{"compound": "(001) silicon with HfO₂ over an interlayer of SiO₂", "system": "O atom (bonded to 2 Si at 1.59 to 1.67 Å with an angle of 139°; 3.5 Å from the defect's centre; 0.8 Å into the amorphous SiO2 from the Si/SiO2 interface at the channel's lower face) at a Si dangling bond (backed by three Si) (charge -1; 0.4 Å into the Si from the Si/SiO2 interface at the channel's lower face) in a stack", "method": "PBEsol ΔSCF on HSE06 geometries", "remark": "atoms' shifts narrowly missed their lab check; one small model of the interface", "core-level O 1s binding-energy shift (relative to the same atom without the defect) [eV]": -0.40, "initial-state part of the O 1s shift (relative to the same atom without the defect) [eV]": -0.38, "final-state (screening) part of the O 1s shift (relative to the same atom without the defect) [eV]": -0.02}
{"compound": "a single Ru adatom on Mo(110) with Pd in a quarter of its top layer", "method": "r2SCAN+rVV10", "remark": "the added element's arrangement is assumed", "distance to the nearest Mo atom (at its lowest site) [Å]": 2.36, "height above the clean surface's outermost atom (at its lowest site) [Å]": 1.63, "Bader charge (at its lowest site) [e]": -0.51, "magnitude of its Hirshfeld spin moment (at its lowest site) [μB]": 0.00}
{"compound": "gas-phase dissociation BCl3(thf) → BCl3 + THF", "system": "thf: tetrahydrofuran", "method": "PBE0-D3(BJ)//ωB97X-D3(BJ)", "remark": "not checked against measurements", "bond dissociation energy at 0 K [eV]": 0.70}
{"compound": "gaseous TaCl4(OMe)⁻", "system": "doublet, anion of: tetrachloro(methoxo)tantalum", "method": "ωB97X-D3(BJ)", "zero-point energy [eV]": 1.265}